DFT (r2SCAN) predicts that a neutral P vacancy in SrCuP in P63/mmc (24-atom cell) has an average outward displacement of the defect's nearest neighbors of 0.265 Å and a largest displacement magnitude among host-lattice atoms of 0.265 Å.

DFT-PBEsol predicts that the point defect Tl_{Ga}[0] in ZnTlGaO4 in R3m (28 atoms/cell) has an average outward displacement of the defect's nearest neighbors of 0.190 Å and a largest displacement magnitude among host-lattice atoms of 0.207 Å.

r²SCAN+rVV10 predicts that the point defect Va_{Bi}[0] (site 2 of 3) in ScGeBi3Te7 in P3m1 (36 atoms/cell) has an average outward displacement of the defect's nearest neighbors of -0.001 Å and a largest displacement magnitude among host-lattice atoms of 0.196 Å.

DFT-PBE gives the point defect Pt_{Si}[0] in ordered Pt2Si0.5Ge0.5 in Cmmm (24 atoms/cell) an average outward displacement of the defect's nearest neighbors of 0.122 Å and a largest displacement magnitude among host-lattice atoms of 0.336 Å.

DFT-PBEsol gives the point defect Va_{Au}[0] (16-fold site) in CaAu5 in F-43m (24 atoms/cell) an average outward displacement of the defect's nearest neighbors of -0.005 Å and a largest displacement magnitude among host-lattice atoms of 0.017 Å.

DFT (r2SCAN) predicts that a neutral Si-on-C antisite in 3C-SiC in F-43m (54-atom cell) has an average outward displacement of the defect's nearest neighbors of 0.236 Å and a largest displacement magnitude among host-lattice atoms of 0.236 Å.

DFT-PBEsol gives the point defect Va_{Li}[0] (13-fold site) in alpha-LiH2N in I-4 (32 atoms/cell) an average outward displacement of the defect's nearest neighbors of -0.022 Å and a largest displacement magnitude among host-lattice atoms of 0.544 Å.

DFT-PBEsol gives a neutral F vacancy in KBe2BO3F2 in R32 (36-atom cell) an average outward displacement of the defect's nearest neighbors of 0.073 Å and a largest displacement magnitude among host-lattice atoms of 0.073 Å.